Calculated properties

Compound, Method, Remark, Result
amorphous (SiO2)0.876(B2O3)0.067(Al2O3)0.056, r2SCAN+rVV10, a learned potential made the glass, density (d) 2.226 g/cc; tensile modulus 60.6 GPa; mean cationic coordination number ⟨CN⟩ 3.89; average bond length d_avg 1.607 Å; E_form -2.93 eV per atom
amorphous Ge10As5Te40Se45, r2SCAN with HSE06's shift, a learned potential made the glass, n at 1550 nm 3.414
amorphous Co53Fe24Y18Si5, r2SCAN meta-GGA, a learned potential made the glass, density (d) 7.000 g/cc; ⟨CN⟩ 12.0; average bond length d_avg 2.724 Å; E_form -0.0223 eV per atom
amorphous Co77Hf17B6, r2SCAN meta-GGA, a learned potential made the glass, density (d) 10.36 g/cc; ⟨CN⟩ 12.2; average bond length d_avg 2.579 Å; E_form -0.0518 eV per atom
amorphous Ge18Te69Se13, r2SCAN with HSE06's shift, "a learned potential made the glass; this method failed a lab check: Tauc gap, between like materials", theoretical Tauc band gap 0.769 eV
amorphous Ge18Si14As27Te33.6Se7.4, a learned potential, -, mass per unit volume 4.668 g/cc; number density of atoms 32.70 atoms/nm³; ⟨r⟩ 2.943
amorphous La91Hf9 oxynitride with 5% N, r2SCAN meta-GGA, a learned potential made the glass, static relative permittivity ε_r 25.2
amorphous (Ta2O5)0.68(La2O3)0.32, r2SCAN meta-GGA, a learned potential made the glass, static relative permittivity ε_r 18.9
amorphous (ZnO)0.8(WO3)0.2, r2SCAN meta-GGA, a learned potential made the glass, static relative permittivity ε_r 13.1
amorphous (HfO2)0.644(Al2O3)0.13(MgO)0.226, r2SCAN+rVV10, a learned potential made the glass, density (d) 7.309 g/cc; tensile modulus 154 GPa; mean cationic coordination number ⟨CN⟩ 5.74; average bond length d_avg 2.040 Å; E_form -3.50 eV per atom
amorphous Si19Te50S31, r2SCAN with HSE06's shift, "a learned potential made the glass; this method failed a lab check: Tauc gap, between like materials", theoretical Tauc band gap 0.920 eV
amorphous La50Zr31Hf19 oxynitride with 5% N, r2SCAN with HSE06's shift, a learned potential made the glass, theoretical Tauc band gap 4.20 eV; n at 633 nm 2.137
amorphous C (3.114 g/cc), r2SCAN+rVV10, a learned potential made the glass, tensile modulus 743 GPa; ⟨CN⟩ 3.73; average bond length d_avg 1.534 Å; E_form 0.587 eV per atom; pressure 0.37 GPa
amorphous Si0.67B0.19Al0.14O0.565N0.847, r2SCAN+rVV10, a learned potential made the glass, density (d) 2.667 g/cc; tensile modulus 159 GPa; mean cationic coordination number ⟨CN⟩ 3.84; average bond length d_avg 1.687 Å; E_form -1.71 eV per atom
amorphous B50Si50 oxynitride with 10% N, r2SCAN meta-GGA, a learned potential made the glass, static relative permittivity ε_r 3.88
amorphous Si6Te22Se72, r2SCAN with HSE06's shift, a learned potential made the glass, n at 1550 nm 3.017
amorphous Si0.73Al0.27O0.658N0.805, r2SCAN with HSE06's shift, a learned potential made the glass, theoretical Tauc band gap 4.94 eV; n at 633 nm 1.846
"amorphous Si46C44N10 (at.%, 2.823 g/cc)", r2SCAN meta-GGA, a learned potential made the glass, static relative permittivity ε_r 12.2
amorphous Ti85Nb15 oxide, r2SCAN+rVV10, a learned potential made the glass, density (d) 4.113 g/cc; tensile modulus 123 GPa; mean cationic coordination number ⟨CN⟩ 5.69; average bond length d_avg 1.948 Å; E_form -3.21 eV per atom
amorphous Hf0.72Si0.28O0.8N0.8, r2SCAN+rVV10, a learned potential made the glass, density (d) 8.163 g/cc; tensile modulus 154 GPa; mean cationic coordination number ⟨CN⟩ 5.38; average bond length d_avg 2.050 Å; E_form -2.48 eV per atom
amorphous As25Sb25P15Te35, r2SCAN with HSE06's shift, "a learned potential made the glass; this method failed a lab check: Tauc gap, between like materials", theoretical Tauc band gap 0.559 eV
amorphous Ge20As5Te30Se45, r2SCAN+rVV10, a learned potential made the glass, density (d) 4.708 g/cc; tensile modulus 15.9 GPa; ⟨CN⟩ 2.50; average bond length d_avg 2.502 Å; E_form -0.0678 eV per atom
amorphous (ZnO)0.56(GeO2)0.3(WO3)0.14, r2SCAN with HSE06's shift, a learned potential made the glass, theoretical Tauc band gap 3.94 eV; n at 633 nm 1.904
amorphous (HfO2)0.51(TiO2)0.49, r2SCAN meta-GGA, a learned potential made the glass, static relative permittivity ε_r 26.3